A nitrogen dopant on an oxygen site adjacent to a vacancy on the indium sublattice in cubic In2O3 (on the In site with 6 O neighbours at a mean 2.19 Å, net spin 0 μB at charge +2 and 1 μB at charge +1) was studied in r2SCAN (remark: it has rearranged away from the named sites; one charge is never the lowest (negative U); the host also self-traps holes; from an extrapolated curve; such barriers missed their lab check, and real ones can be far lower), where its activation barrier for capture of a hole at charge +1, Marcus model equals 0.01 eV.

An O atom (bonded to 2 In and 2 Zn at 2.07 to 2.32 Å) in amorphous indium-zinc oxide (2:1 In:Zn) (defect-free, quenched sample 4) was studied in r²SCAN with semicore states (remark: such values missed their lab check; a learned potential made the glass), where its ¹⁷O quadrupolar coupling constant C_Q equals -2.22 MHz.

Within HSE06 ΔSCF on r²SCAN+rVV10 geometries, a C atom (in C5HF6O2; bonded to 3 F and C; one of 2 alike) of reacted hexafluoroacetylacetone (enol) (split into C5HF6O2 (on Hf) and H (on O)) on a-HfO2 (6.7 OH/nm²) (coverage 0.84 per nm²) (remark: not checked against measurements; one small patch, and a learned potential made the glass; other products may be lower) is found to have a core-level C 1s binding-energy shift relative to C bonded to 3 F and C in gaseous Hhfac, a mean over 2 such atoms of -2.00 eV.

Within rev-vdW-DF2//r²SCAN+rVV10, the removal of one surface atom as GeH(g) on Ge(100)-(2×1), with one H on each dimer atom, after adsorbing 6.3 O per nm² (1.28 nm² cell) (remark: not checked against measurements; a rebuilt layer, which a real surface needn't reach; an upper bound) is found to have a ΔE_removal at the most favorable site found, with any ligands drawn from the surface of 4.60 eV.

Within HSE06-D3(BJ)//r²SCAN+rVV10, the ligand transfer F* + Ga(CH3)3 → CH3* + GaF(CH3)2, which hands CH3 to a top Hf atom (originally bonded to 6 F) on HfF4(100) surface (1.52 nm² cell) (remark: not checked against measurements) is found to have an energy of the most stable bound configuration located relative to reactants at infinite separation of -1.20 eV and an energy of the separated products relative to the most strongly bound state found of 2.11 eV.

TiBr4 on N(CH3)2-covered C54 TiSi2(111) (Si-terminated, initially 3.7 N(CH3)2/nm²) (1.36 nm² cell) was studied in optB88-vdW//rev-vdW-DF2 (remark: a rough estimate, and no saddle; the path's top lies elsewhere), where its energy required to push the molecule through the adsorbed layer, relative to the gas equals 0.20 eV.

A Ga atom (bonded to 4 O; 3.25 Å from the defect) at interstitial H (charge -1; as a hydroxyl; nearest metals In at 2.4 Å, Ga at 2.4 Å, Ga at 2.5 Å, Ga at 2.8 Å and Ga at 3.1 Å) in amorphous indium-gallium oxide (1:1 In:Ga) was studied in r2SCAN (remark: not checked against measurements; a learned potential made the glass; it may ionize in a larger cell; metals trap two of the electrons, and in HSE06 such forms are almost never as stable as charge +1; without the cell's charged background, about 0.2 eV higher per unit of positive charge; with the core hole its sign may differ), where its Ga 1s BE shift (initial state only) vs. mean Ga BE of the defect-free film equals 0.28 eV and its initial-state chemical shift of the Ga 1s XPS binding energy from the same atom's defect-free value equals -0.31 eV.

Within RPBE + transition-state theory with a kT/h prefactor, V_O near the orthorhombic HfO2(100)/amorphous SiO2 interface (0.3 Å into the orthorhombic HfO2 from interface 1, total charge 0, reaction: the O vacancy + H2 → 2 H on its cations) (remark: one path at one site in one model; the bonds that change differ from those named; not checked against measurements) is found to have a log10 k_f (k_f in s⁻¹, ZPE-corrected) at 125 °C of -7.5, a log10 k_f (k_f in s⁻¹, ZPE-corrected) at 400 °C of 1.1, a log10 of the backward rate constant in s⁻¹, including ZPE correction, at 125 °C of -8.7 and a log10 of the backward rate constant in s⁻¹, including ZPE correction, at 400 °C of 0.4.

Within rev-vdW-DF2, the reaction CH3OH* → CH3* + OH* on Mo(110) precovered with 8.0 O per nm² (1.12 nm² cell) (remark: this method missed its lab check on clean surfaces' barriers) is found to have an intrinsic activation energy of the surface step, from the adsorbed reactant of 1.17 eV, a transition-state energy relative to the separately adsorbed products of 2.44 eV and a transition-state destabilization relative to the clean surface, both energies referenced to the gas (positive = less stable) of 0.07 eV.

An In atom (with a share of the trapped electrons; neighbours O at 2.07, 2.12 and 2.22 Å; nearest metal In at 2.86 Å; 3.28 Å from the defect) at interstitial H (charge -1; as a hydroxyl; nearest metals In at 2.6 Å, In at 2.6 Å, In at 2.8 Å, In at 2.9 Å and In at 3.3 Å) in amorphous indium-gallium oxide (2:1 In:Ga) was studied in r2SCAN (remark: a learned potential made the glass; metals trap two of the electrons, and in HSE06 such forms are almost never as stable as charge +1), where its excess s-electron population in the atomic sphere over that of the same atom in the absence of the defect equals 0.12.

A Ga atom (bonded to 4 O; 3.39 Å from the defect) at interstitial H (charge -1; as H on metal; nearest metals Ga at 1.7 Å, Ga at 1.9 Å, Ga at 2.8 Å, Ga at 3.2 Å and Ga at 3.3 Å) in amorphous form of Ga2O3 was studied in HSE06 on r²SCAN geometries (remark: such values missed their lab check; a learned potential made the glass; usually not the lowest form at this charge), where its NQCC C_Q for Ga-71 equals -15.6 MHz.

the gas-phase dissociative ionization e⁻ + MnCp(CO)(SMe2) → MnCp(SMe2) + CO⁺ + 2 e⁻ was studied in B2GP-PLYP-D3(BJ)//ωB97X-D3(BJ) (remark: not checked against measurements; spin-contaminated), where its thermochemical reaction threshold ΔE(0 K) equals 15.26 eV.